Simulation summary

DFT-r2SCAN predicts that Ag5BrI4 (I4/mmm, tetragonal) (-1% equibiaxial strain in (110)) has an atomic volume of 27.6 Å³ per atom.
PET-OMAD-S (machine-learned potential) predicts that RbIn4I5 (I4/m) (+0.75% biaxial strain in the (001) plane) has an atomic volume of 41.4 Å³ per atom.
GFN1-xTB (tight binding) gives GeBi4Te7 (P-3m1, trigonal) an atomic volume of 28.9 Å³ per atom.
DFT-r2SCAN gives SiPtO4 (I4_1md, tetragonal) an atomic volume of 9.4 Å³ per atom.
MS-B86bl gives BaMgZnAl (F-43m, cubic) (external pressure of 1.5 GPa) an atomic volume of 25.1 Å³ per atom.
GAM predicts that RhNiCu6 (P4/mmm, tetragonal) has an atomic volume of 12.6 Å³ per atom.
MACE-MPA-0 (machine-learned potential) predicts that Sc2ZnSnO6 (R3, rhombohedral) (+1% uniaxial strain parallel to [0001]) has an atomic volume of 12.1 Å³ per atom.
SevenNet-l3i5 (machine-learned potential) gives MgCdZn2O4 (R3m, rhombohedral) an atomic volume of 13.4 Å³ per atom.
HISS gives Al2Tl2SSe3 (P3m1, trigonal) (-2% equibiaxial strain in (0001)) an atomic volume of 22.1 Å³ per atom.
SevenNet-l3i5 (machine-learned potential) gives Y2Si2S7 (C2/m) an atomic volume of 25.0 Å³ per atom.
DFT-PBEsol predicts that YAu2 (I4/mmm, tetragonal) has an atomic volume of 20.2 Å³ per atom.
r²SCAN+rVV10 predicts that Ir2CuAl (P4mm) has an atomic volume of 13.2 Å³ per atom.
DFT-r2SCAN gives Mg2AsN3 (Cmc21) an atomic volume of 12.0 Å³ per atom.
PET-OMAD-S (machine-learned potential) predicts that Sr3Ca3SnS8 (R-3m) has an atomic volume of 25.5 Å³ per atom.
SevenNet-0 (machine-learned potential) gives ScAg5 (F-43m) an atomic volume of 19.3 Å³ per atom.
DFT (LDA) predicts that Li3SbS4 (I-42m) has an atomic volume of 20.6 Å³ per atom.